Computed values

crystal	space group	case	functional	result
Ni3Na2O5	P-1	(10-3) facet	r²SCAN+U	E_ads(H) on an anion -1.44 eV
WTiCa2O6	P2_1/c	-	r²SCANh	total magnetic moment per atom 0.00 μB per atom
TaNb8	I4/mmm	(110) surface	r2SCAN	surface energy γ 2.20 J m-2
Tl3F5	Pnma	-	HSE06	calculated bandgap energy 3.08 eV